Computed values

Crystal  Space group  Case  Method  Remark  Result  measured
ZrRu₂Si₂ (zirconium ruthenium silicide)  I4/mmm  (100)-oriented surface, 6.1 Å film  HISS  -  DOS near EF (about ±0.2 eV) 0.425 states/eV per atom  -
BaSr₃Sb₂O (100) surface  I4mm  9.9 Å film  DFT-HSE06  -  ionization potential (IP) 2.70 eV  -
intermetallic Pd₂AuSn₄  R3̄m  -  PET-OMat-S (machine-learned potential)  -  ΔHf -0.38 eV/atom  -
intermetallic TiNb₆Ga  Amm2  molybdenum substitutional on titanium, 1 in 4  DFT-r2SCAN  -  lattice parameter along the a axis 3.373 angstrom; lattice parameter b 9.100 angstrom; c 9.123 angstrom; average bond length at the dopant site (14 nearest neighbors) 3.008 angstrom; change in average atomic volume -0.244 %  -
Cs₂GeF₂BrCl₃  Fmm2  -  DFT-r2SCAN  -  electron band mass 0.72 mₑ  -
intermetallic AgSnBi (112̄0) surface  R3̄m  4.5 Å film  DFT-PBEsol  -  surface energy 0.51 J/m2  -
intermetallic MgAu₅Al  P4/mmm  -  AM05  -  DOS near EF (about ±0.4 eV) 0.288 states/eV per atom  -
Ga₂SeS  P6̄m2  germanium substitutional on gallium (site 2 of 4), 1 in 24  HSE06+D3(BJ)  doubtful  computed largest spacing between adjacent energy levels near the Fermi level 0.767 eV; net spin magnetization integrated over the cell 1 Bohr magnetons  -
ZnCo₅Al₃Si₆ (zinc cobalt aluminum silicide)  C2/m  close pair  DFT-r2SCAN  doubtful  pair binding energy (negative = bound) 1.073 eV  -
LaIr2Ge2  P4/nmm  -  DFT-r2SCAN  -  average volume per atom 18.7 Å^3/atom  -
intermetallic Sc₄Pd₅Ag  P4/mmm  -  rev-vdW-DF2  -  DOS near EF (about ±0.2 eV) 0.573 states/eV per atom  -
SrCu₂O₂ (strontium copper oxide)  I4₁/amd  rubidium substitutional on strontium, 1 in 6  HISS  -  computed largest spacing between adjacent energy levels near the Fermi level 2.551 eV; computed gap between the highest occupied and lowest unoccupied levels 0.881 eV; net spin magnetization integrated over the cell 1 Bohr magnetons; largest single-site spin moment (m_max) 0.213 Bohr magnetons  undoped SrCu2O2 (tetragonal, I41/amd): band gap 3.3 eV (direct)